Calculated properties

With DFT (LDA), we obtain for the (110) surface of CoNi2Al3 (P4/mmm) (4.0 Å film) (remark: doubtful: it includes the strain energy of another functional's geometry) a surface energy of 2.3 J/m².
With RPBE, we obtain for a neutral Si vacancy in SiGe (Imm2) (32-atom cell) a calculated gap between filled and empty levels of 0.000 eV.
With HSE06@PBE, we obtain for the (010) monoclinic GaIn4P4As surface (Cm, monoclinic) (6.2-Å-thick slab) an ionization potential of 5.6 eV.
Calculations on the (11-20) hexagonal CuCo surface (P-6m2, hexagonal) (3.7-Å-thick slab) with DFT (PBEsol) yield a density of states within about 0.2 eV of the Fermi level of 1.045 states/eV per atom, a spin polarisation near the Fermi level of -65.86 % and a largest spin moment on one atom of 1.861 μB.
Calculations on a 2D slab of rhombohedral ZnSnSSe (R3m, rhombohedral) (1 ML) with HSE06@PBE (remark: doubtful) yield an electron affinity of 3.7 eV.
With rVV10, we obtain for hexagonal Ga5Ba (P6/mmm, hexagonal) a density of states within about 0.4 eV of the Fermi level of 0.452 states/eV per atom.
With rev-vdW-DF2, we obtain for the (110) alpha-SnS surface (Pnma, orthorhombic) (3.8-Å-thick slab) an electron affinity of 4.4 eV. In the lab, SnS (Pnma) shows an electron affinity of 3.65 eV (single crystal, 300 K, XPS and IPES).
With PBE+D3(BJ), we obtain for a sheet of Bi4SSe5 (C2/m) (1 layer) a mean distance to the nearest neighbour of 2.884 Å, a height between the outermost atoms of 7.026 Å, a lattice constant a of 4.101 Å and a lattice constant b of 7.101 Å.
Calculations on P_{S} (site 3 of 4) in trigonal TiZrSe2S2 (P3m1, trigonal) (1 out of 12) with PBE+D3(BJ) yield a lattice constant a of 3.556 Å, a lattice constant c of 22.85 Å, a mean distance from the doped site to its 3 nearest neighbours of 2.575 Å and a change in volume per atom of -1.269 %.
Calculations on rock-salt NaBr (Fm-3m) with DFT (PBE) yield a calculated band gap of 4.2 eV. When it is measured, the band gap is 7.5 eV (NaCl structure).
Calculations on orthorhombic TiGe3O8 (Imm2, orthorhombic) with r2SCAN+rVV10 (remark: doubtful: it includes the strain energy of another functional's geometry) yield a formation energy of -2.1 eV per atom.
With DFT (PBE), we obtain for v_{Mo}^{0} in tetragonal Co6MoTa (P4/mmm, tetragonal) (32 atoms per supercell) (remark: doubtful) a net spin moment of the cell of 15.61 μB.
Calculations on orthorhombic AlIn2Sc2N5 (Imm2, orthorhombic) with DFT (LDA) (remark: doubtful) yield a hole mass (harmonic mean over directions) of 0.627 m_e.
Calculations on zinc-blende AlP (F-43m) with PET-MAD-S 1.6 (machine-learned potential) yield a formation energy of -0.7 eV per atom. In the lab, it shows a formation enthalpy of -164.4 kJ/mol, or -0.8519 eV/atom (zincblende, 298.15 K).
Calculations on N_{O} (4-fold site) in M'-type TaYO4 (1 out of 16) with DFT (PBE) yield a lattice constant a of 5.112 Å, a lattice constant b of 5.533 Å, a lattice constant c of 5.398 Å, a mean distance from the doped site to its nearest neighbour of 2.003 Å and a change in volume per atom of 0.487 %.
With r2SCAN+SOC, we obtain for Si substituting for As (next to 3 Ga and 1 In) in In3GaP2As2 (R3m) (1 in 8) (remark: doubtful: it includes the strain energy of another functional's geometry) a substitution energy of 1.7 eV.
Calculations on the (0001) surface of ilmenite-type MgSnO3 (R-3) (13.9 Å film) with DFT (LDA) yield a mean distance to the nearest neighbour of 1.993 Å, a distance between the film's outermost nuclei of 12.20 Å and a shortest distance between two atoms of 1.883 Å.
Calculations on the (100) surface of TaAs2 (C2/m) (16.2 Å film) with DFT (r2SCAN) yield a surface energy of 1.6 J/m².
Calculations on S substituting for Sb (next to 1 Si) in Sr3Si2Sb4 (C2/c) (1 in 16) with r2SCAN+rVV10 (remark: doubtful: it includes the strain energy of another functional's geometry) yield a substitution energy of -1.3 eV.
With HSEsol, we obtain for v_{Al}^{0} in γ-HAlO2 (Cmc2_1, orthorhombic) (32 atoms per supercell) a calculated widest gap near the Fermi level of 5.469 eV, a calculated gap between filled and empty levels of 0.000 eV, a net spin moment of the cell of 3 μB and a largest spin moment on one atom of 0.551 μB.
Calculations on tetragonal ZnMgK2F6 (I4/mmm, tetragonal) with DFT (PBEsol) yield a calculated widest gap near the Fermi level of 5.347 eV and a calculated gap between filled and empty levels of 5.347 eV.
With DFT (r2SCAN), we obtain for the (001) tetragonal ZnF2 surface (7.8-Å-thick slab) an electron affinity of 3.5 eV.
With DFT (PBEsol), we obtain for Pb4Zr2TiSnO12 (I4mm) a volume of 14 Å³ per atom.
Calculations on orthorhombic Mg6SiSnGe (Imm2, orthorhombic) with DFT (PBE) yield a formation energy of -0.2 eV per atom.